Calculated properties

With r²SCAN, we obtain for the (131) surface plane of B₃CoMn in Cmcm (CoB₃ termination above Mn) a surface energy σ of 1.91 J m⁻².